First-principles data

compound  system  method  remark  result
a 5-layer stack of WSe2 in AbA CaC AbA BaB AbA stacking  sites lettered from the bottom, anions in capitals  optB86b-vdW  not checked against measurements  lattice parameter fixed to that of the isolated monolayer 3.297 angstrom; areal binding energy per interlayer interface 25.13 meV Å⁻²; electrostatic potential difference (vacuum above minus vacuum below) -0.1 mV; vertical 2D polarization (up is positive) -0.001 pC/m
a 5-layer stack of BN in Ab Ca Ab Ba Ab stacking  sites lettered from the bottom, anions in capitals  optB86b-vdW  not checked against measurements  lattice parameter fixed to that of the isolated monolayer 2.510 angstrom; areal binding energy per interlayer interface 25.45 meV Å⁻²; electrostatic potential difference (vacuum above minus vacuum below) 4.2 mV; vertical 2D polarization (up is positive) 0.037 pC/m
5L-WS2 in the AbA/CaC/AbA/CaC/AbA configuration  registry given bottom first, anions in caps  optB86b-vdW  not checked against measurements  lattice parameter fixed to that of the isolated monolayer 3.168 angstrom; areal binding energy per interlayer interface 25.10 meV Å⁻²; electrostatic potential difference (vacuum above minus vacuum below) 0.0 mV; vertical 2D polarization (up is positive) 0.000 pC/m
a 5-layer stack of MoS2 in AbA CaC BcB CbC BaB stacking  sites lettered from the bottom, anions in capitals  DFT (LDA)  not checked against measurements  lattice parameter fixed to that of the isolated monolayer 3.120 angstrom; electrostatic potential difference (vacuum above minus vacuum below) 83.0 mV; vertical 2D polarization (up is positive) 0.735 pC/m